Calculated properties

Compound  Symmetry  System  Functional  Density of states within about 0.4 eV of the Fermi level [states/eV per atom]  Spin polarisation near the Fermi level [%]  Net spin moment of the cell [μB]  Largest spin moment on one atom [μB]
trigonal Ag2Ni3Co5  P3m1  cadmium atom occupying a silver lattice site (next to 6 Ag, 3 Co and 3 Ni), with 25% cadmium  WC  1.009  -63.68  20.7  1.730